We ran transition-state theory on r²SCAN+rVV10 on GeH4 adsorbed on non-crystalline SiO₂ with 4.1 surface OH groups per square nanometer (1.45 nm² of surface per supercell) (remark: not checked against measurements; one patch of a glass that a learned potential made; the reference surface relaxed to a lower form; the slab has a lower form) and found that its Arrhenius activation energy of molecular desorption (250 °C) is 0.21 eV, its log10 of the prefactor of molecular desorption in s⁻¹ (250 °C) is 14.2, its log10 of the rate constant of molecular desorption in s⁻¹ (150 °C) is 11.7, its log10 of the rate constant of molecular desorption in s⁻¹ (250 °C) is 12.2, its log10 of the rate constant of molecular desorption in s⁻¹ (350 °C) is 12.5 and its log10 of the rate constant of molecular desorption in s⁻¹ (450 °C) is 12.7.